Computed values

NaAgO<sub>2</sub> (space group Pmmm) by r2SCAN => CBM effective mass 0.59 m_0